| formula | symmetry | system | method | remark | result |
|---|---|---|---|---|---|
| rhombohedral MoS2(0001)/Al4SiC4(10-10) | - | - | r2SCAN+rVV10 | - | work of separation 0.910 J/m²; shortest distance across 1.79 Å; interface dipole 0.875 eV |
| Ag2F(10-10)/MgBr2(0001) interface, fit 2 | - | - | r2SCAN+rVV10 with HSE06 band edges | this method failed a lab check: a barrier's change between two metals on one substrate | electron barrier 1.98 eV; hole barrier 3.48 eV |
| Pm-3m TiTc(100) on Fm-3m CaTe(100) | - | - | r2SCAN+rVV10 | - | shortest distance across 2.81 Å; interface dipole 1.09 eV |
| SrSb2O6(11-20) on a Mg4Ta2O9(0001) substrate | - | - | r2SCAN+rVV10 with HSE06 band edges | - | valence offset (film less substrate) -1.12 eV; conduction offset (film less substrate) -2.15 eV |
| Pt(001)/orthorhombic perovskite-structured LaInO3(001) | - | - | r2SCAN+rVV10 | - | spacing 1.96 Å |
| InGaO3(0001) on a K2PdCl6(111) substrate | - | - | r2SCAN+rVV10 with HSE06 band edges | - | valence offset (film less substrate) 0.543 eV; conduction offset (film less substrate) 1.70 eV |
| Bi12SiO20(100) on a monoclinic HfZrO4(001) [ferroelectric hafnia (100)] substrate | - | - | r2SCAN+rVV10 with HSE06 band edges | - | valence offset (film less substrate) 0.611 eV; conduction offset (film less substrate) -1.74 eV |
| SrMoO4(101)/Bi2O2Se(112) | - | - | r2SCAN+rVV10 | - | work of separation 0.731 J/m²; shortest distance across 2.47 Å; interface dipole -0.822 eV |
| MgAl2O4(110)/trigonal Si3N4(10-10) | - | - | r2SCAN+rVV10 | - | work of separation 3.14 J/m²; shortest distance across 1.62 Å; interface dipole -1.95 eV |
| Zr5Ge3(0001)/ThO2(111) interface | - | - | r2SCAN+rVV10 with HSE06 band edges | this method failed a lab check: a barrier's change between two metals on one substrate | electron barrier 1.49 eV; hole barrier 4.54 eV |
| monoclinic Tl2Ge2O7 | P21/c, no. 14 | carriers: electrons | HSE06 hybrid DFT | - | electron mass in HSE06, in the lightest direction 0.22 mₑ; electron mass in HSE06, in the heaviest direction 0.25 mₑ; density-of-states mass of the electrons in HSE06 0.23 mₑ; assured density-of-states mass of the electrons in HSE06 0.23 mₑ; complexity factor of the electrons in HSE06 1; assured complexity factor of the electrons in HSE06 1 |
| hexagonal Ti2Si | P6222, no. 180 | - | r2SCAN meta-GGA | - | volume 15.5 Å³ per atom |